DFT results

interstitial C near the interface of SiO2 on the polar faces of 4H-SiC (4.2 Å into the 4H-SiC from interface 1, the Si face, (0001), of 4H-SiC against SiO2, bonded to 1 C + 2 Si at charge +2, bonded to 1 C + 3 Si at charge -2) was studied in TASK (remark: one site in one model; a lower state of another sort isn't counted; the same calculation in HSE06 missed its lab check), where its effective correlation energy U (charge +1) equals 0.78 eV.
Within hybrid DFT (HSE06), the nitrogen-on-oxygen substitutional defect in InGaZnO₄ (amorphous, low density, 5.24 g/cm³) (on a fourfold-coordinated O site with Ga (1.86, 1.90 Å) and Zn (2.03, 2.27 Å) neighbors in the defect-free host) (remark: a learned potential made the glass; not checked against measurements, and a related check on crystals missed; a single hole may be bound too weakly; one site in one model; includes a lasting rearrangement of the glass) is found to have an effective correlation energy U of 0.20 eV.